Relaxed structures from a DFT study of Ru(EtCp)2 adsorbed on Ge(100)-(2×1), with one Cl on each dimer atom

They can include metastable forms and reference structures, such as a clean host or a free molecule. Learned potentials proposed many of the starting structures, and made any amorphous part.

A slab (C14Cl8Ge56H34Ru), relaxed in r2SCAN+rVV10 with the first 32 atoms held:
113
Lattice="11.3135 0 0 0 11.3135 0 0 0 35" pbc="T T F"
H 3.676 0.848 5.005
H 9.331 0.846 5
H 4.809 1.98 5.005
H 10.467 1.982 5
H 0.846 3.675 5
H 6.505 3.676 5.005
H 1.982 4.811 5
H 7.637 4.809 5.005
H 3.675 6.503 5
H 9.333 6.505 5.005
H 4.811 7.639 5
H 10.465 7.637 5.005
H 0.848 9.333 5.005
H 6.503 9.331 5
H 1.98 10.465 5.005
H 7.639 10.467 5
Ge 2.828 0 5.937
Ge 8.485 0 5.937
Ge 0 2.828 5.937
Ge 5.657 2.828 5.937
Ge 2.828 5.657 5.937
Ge 8.485 5.657 5.937
Ge 0 8.485 5.937
Ge 5.657 8.485 5.937
Ge 1.414 1.414 7.351
Ge 7.071 1.414 7.351
Ge 4.243 4.243 7.351
Ge 9.899 4.243 7.351
Ge 1.414 7.071 7.351
Ge 7.071 7.071 7.351
Ge 4.243 9.899 7.351
Ge 9.899 9.899 7.351
Ge 11.295 0.018 8.759
Ge 2.808 2.848 8.755
Ge 8.505 2.809 8.757
Ge 0.019 5.638 8.757
Ge 5.637 5.677 8.757
Ge 2.846 8.467 8.758
Ge 8.466 8.504 8.756
Ge 5.676 11.294 8.757
Ge 4.239 1.412 10.091
Ge 7.071 4.243 10.093
Ge 9.901 7.073 10.093
Ge 1.414 9.899 10.1
Ge 9.9 1.415 10.242
Ge 1.414 4.242 10.241
Ge 4.241 7.072 10.243
Ge 7.071 9.897 10.241
Ge 2.83 0 11.474
Ge 5.652 2.828 11.461
Ge 8.486 5.659 11.464
Ge 11.312 8.484 11.474
Ge 0.002 2.828 11.696
Ge 2.827 5.657 11.695
Ge 5.655 8.486 11.697
Ge 8.486 11.311 11.691
Ge 1.477 1.352 13.015
Ge 7.004 1.473 12.995
Ge 4.303 4.179 13.006
Ge 9.838 4.308 13.004
Ge 7.132 7.009 13.006
Ge 1.352 7.13 13.015
Ge 9.959 9.84 13.014
Ge 4.182 9.962 13.018
Ge 7.964 3.342 14.242
Ge 5.137 0.528 14.265
Ge 3.352 2.309 14.267
Ge 6.182 5.13 14.252
Ge 10.786 6.182 14.267
Ge 9.004 7.962 14.261
Ge 2.305 9.006 14.265
Ge 0.522 10.79 14.267
Cl 5.674 0.036 16.293
Cl 2.833 2.825 16.294
Cl 8.511 2.823 16.26
Cl 5.658 5.655 16.276
Cl 11.234 5.682 16.315
Cl 2.823 8.484 16.289
Cl 8.493 8.451 16.297
Cl 0.018 11.312 16.295
H 11.202 2.945 17.3
H 8.396 5.428 17.725
H 6.642 3.484 18.198
C 11.221 2.839 18.373
H 9.721 1.22 18.751
C 8.538 5.35 18.792
H 1.444 4.342 18.999
C 10.433 1.931 19.143
H 10.16 6.841 19.19
C 0.734 3.577 19.272
C 6.647 3.613 19.282
H 5.725 4.157 19.525
C 9.472 6.1 19.568
H 5.724 1.693 19.672
H 7.496 1.666 19.671
Ru 9.955 3.979 19.75
C 7.808 4.477 19.663
C 6.619 2.248 19.959
C 10.765 2.099 20.526
C 0.454 3.121 20.597
C 9.332 5.693 20.93
H 6.622 2.338 21.047
C 8.31 4.695 20.987
H 9.197 1 21.43
H 0.916 3.49 21.499
H 10.795 0.342 21.706
C 10.229 1.28 21.659
H 9.896 6.073 21.768
H 7.96 4.201 21.88
C 10.293 1.972 23.014
H 9.767 2.928 22.983
H 0.011 2.169 23.311
H 9.839 1.353 23.788
